Calculated properties

crystal  space group  theory  result  observed
ScSbSe3  Pnma  r2SCAN+rVV10  mass density 5.10 g cm⁻³; energy above the convex hull of competing phases 4 meV/atom; cohesive energy per atom 4.14 eV per atom  -
In5Se2S4  R-3m  r2SCAN+rVV10  mass density 5.52 g cm⁻³; energy above the convex hull of competing phases 74 meV/atom; cohesive energy per atom 3.46 eV per atom; density of states at the Fermi level 0.17 per eV per atom  -
beta-AgI  P6_3mc  r2SCAN meta-GGA  mass density 5.48 g cm⁻³; energy above the convex hull of competing phases -82 meV/atom; cohesive energy per atom 2.37 eV per atom  density 5.68 g/cm³ (iodyrite); AgI (phase not stated): cohesive energy 109 kcal/mol, or 2.36 eV per atom
Hf2 La2 O5 S2  I4/mmm  r2SCAN meta-GGA  mass density 6.62 g cm⁻³; energy above the convex hull of competing phases -11 meV/atom; cohesive energy per atom 7.15 eV per atom  -
Mg3 Ru1 Y2  P4/mmm  r2SCAN meta-GGA  mass density 4.11 g cm⁻³; energy above the convex hull of competing phases 2 meV/atom; cohesive energy per atom 3.49 eV per atom; density of states at the Fermi level 0.44 per eV per atom  -
Ge1 Se2 Sn1  R3m  r2SCAN+rVV10  mass density 5.55 g cm⁻³; energy above the convex hull of competing phases 37 meV/atom; cohesive energy per atom 3.56 eV per atom  -
As2 Hf1 Sr1  R-3m  r2SCAN+rVV10  mass density 7.11 g cm⁻³; energy above the convex hull of competing phases -100 meV/atom; cohesive energy per atom 5.04 eV per atom; density of states at the Fermi level 0.11 per eV per atom  -
I3 Tc1  Pmmn  r2SCAN+rVV10  mass density 5.83 g cm⁻³; energy above the convex hull of competing phases 33 meV/atom; cohesive energy per atom 2.92 eV per atom  -
Fe2 O3 Pr2 S2  I4/mmm  r2SCAN meta-GGA  mass density 5.83 g cm⁻³; energy above the convex hull of competing phases 55 meV/atom  -
Be1 Ge1 Pt1  F-43m  r2SCAN meta-GGA  mass density 10.00 g cm⁻³; energy above the convex hull of competing phases 163 meV/atom; cohesive energy per atom 4.79 eV per atom; density of states at the Fermi level 0.37 per eV per atom  -
Al5 Cu1 Ti2  P4/mmm  DFT (PBEsol)  mass density 4.12 g cm⁻³; energy above the convex hull of competing phases -13 meV/atom; density of states at the Fermi level 0.36 per eV per atom  -
MgNb2O4  P63/mmc  r2SCAN meta-GGA  mass density 5.41 g cm⁻³; energy above the convex hull of competing phases 96 meV/atom; cohesive energy per atom 6.36 eV per atom  -